First-principles data

NiZr4S8 (space group C2/m, #12)
functional: r2SCAN
states at the Fermi level: 0.30 per eV per atom

B2 YZn (space group Pm-3m)
functional: r2SCAN
states at the Fermi level: 0.95 per eV per atom

Ca2RhGa3 (space group P6_3/mmc, #194)
functional: r2SCAN
states at the Fermi level: 0.40 per eV per atom

ZnCo4Se8 (space group F-43m)
functional: r2SCAN
states at the Fermi level: 0.69 per eV per atom

Ni2SiP (space group Pmmn, #59)
functional: r2SCAN
states at the Fermi level: 0.56 per eV per atom

Eu2Mg17 (space group P6_3/mmc, #194)
functional: r2SCAN
states at the Fermi level: 0.46 per eV per atom

ScHfN2 (space group P4/mmm)
functional: r2SCAN
states at the Fermi level: 0.21 per eV per atom

La2FePt3Si4 (space group P-4m2, #115)
functional: r2SCAN
states at the Fermi level: 0.40 per eV per atom

Sr2MgAu3Sn4 (space group P-4m2)
functional: r2SCAN
states at the Fermi level: 0.35 per eV per atom

Y2Rh3Ir3B4 (space group P2/m, #10)
functional: r2SCAN
states at the Fermi level: 0.34 per eV per atom

Ba8Pt3Au2 (space group C2/m, #12)
functional: r2SCAN
states at the Fermi level: 0.51 per eV per atom

Ag2CrO2 (space group P-3m1)
functional: r2SCAN+U
states at the Fermi level: 0.31 per eV per atom

YTe2 (space group Immm, #71)
functional: r2SCAN+rVV10
states at the Fermi level: 0.31 per eV per atom

Ca3Co2Ge4 (space group C2/m)
functional: r2SCAN
states at the Fermi level: 0.46 per eV per atom

Rb5GaAs2 (space group R-3m, #166)
functional: r2SCAN+rVV10
states at the Fermi level: 0.34 per eV per atom

Pd6Ag5Bi (space group Cmmm, #65)
functional: r2SCAN
states at the Fermi level: 0.30 per eV per atom